Simulation summary

Calculations on an isolated slab of 8 cation layers cleaved from bulk α-Ga2O3 (corundum, R-3c) along the (01-12) plane (orientation given for a 5.0 × 5.0 × 13.4 Å bulk cell, each surface carrying 3 adsorbed H2O per 27 Å²) with r2SCAN+rVV10 (remark: not checked against measurements) yield an energy relative to the bulk β (C2/m) phase and free H2O at 0 K of -134.6 meV per cation and an energy of the crystal that it was cut from relative to the bulk β (C2/m) phase of -1.3 meV per cation.